DFT results

At the transition-state theory with Eckart tunneling on CCSD(T)//ωB97X-D3(BJ) level, the gas-phase formation of HfCl₃I and SiH₂ClI from HfCl₄ and SiH₂I₂ via ligand exchange (remark: not checked against measurements; its basis overbinds saddles with such heavy atoms, so the barrier is probably too low) shows a log₁₀ of the rate coefficient in cm³ molecule⁻¹ s⁻¹ at 100 °C in the high-pressure limit of -26.3, a log₁₀ of the rate coefficient in cm³ molecule⁻¹ s⁻¹ at 200 °C in the high-pressure limit of -23.9, a log₁₀ of the rate coefficient in cm³ molecule⁻¹ s⁻¹ at 300 °C in the high-pressure limit of -22.3 and a log₁₀ of the rate coefficient in cm³ molecule⁻¹ s⁻¹ at 400 °C in the high-pressure limit of -21.1.